First-principles data

Compound	Space group	Method	Bulk modulus [GPa]
orthorhombic AlNbO4	P21212	PBEsol	211
monoclinic Cs2Ti2O5	C2/m	PBEsol	58